LDA predicts that monoclinic zirconium dioxide (+3% shear deformation between [010] and [100]) has a m_e* of 1.64 m₀.
vdW-DF2 gives PbCd2SSe2 (space group Imm2) a m_e* of 0.28 m₀.
LDA predicts that Pb2CaO5 (space group P-1) has a m_e* of 0.31 m₀.
r2SCAN predicts that Ga7PAs6 (space group R3m) (on the lattice of Al7PAs6) has a m_e* of 0.06 m₀.
HSE06 predicts that zirconium titanate (space group P-421m) (ε = +2% along [001], all other strain components zero) (remark: doubtful) has a m_e* of 4.16 m₀.
r2SCAN+D3(BJ) predicts that BiK2SbO4 (space group C2) has a m_e* of 0.61 m₀.
HSE06 predicts that CsMgBiBr6 (space group P-31c) has a m_e* of 1.04 m₀.
WC gives PbHgSe2 (space group P3m1) a m_e* of 0.12 m₀.
r2SCAN+D3(BJ) gives scandium oxychloride (space group C2/m) a m_e* of 3.72 m₀.
HSE06 predicts that Rb2Si3Te5 (space group C2/m) (remark: doubtful: the gap is so narrow that the bands may be inverted) has a m_e* of 0.43 m₀.
r2SCAN gives AlPSSe3 (space group P1) a m_e* of 0.71 m₀.
SCAN predicts that Cs2SCl4Br2 (space group I4/mmm) has a m_e* of 0.69 m₀.
r2SCAN predicts that SnS2 (space group R-3m) (at 2 GPa) has a m_e* of 0.42 m₀.
r2SCAN gives LiNiO6I (space group P312) a m_e* of 2.57 m₀.
rVV10 gives CFN (space group Imm2) a m_e* of 0.78 m₀.
r2SCAN+D3(BJ) predicts that C4H11NO2S (space group Pmn21) has a m_e* of 0.98 m₀.